Simulation summary

DFT-r2SCAN predicts that a Si–S defect pair (Si_Ga–S_As) in zinc-blende GaAs (0 charge state, C_3v configuration) has a mean distance from S to 3 Ga neighbours (for the defect's S, 64-site cell, one k-point) of 2.350 Å, a mean distance from Si to 3 As neighbours (for the defect's Si, 64-site cell, one k-point) of 2.438 Å and a net spin moment of 0 μB.